{"compound": "GeSi₂", "space_group": "#115", "method": "r2SCAN", "a-axis length [Å]": 3.900, "cell length c [Å]": 16.53}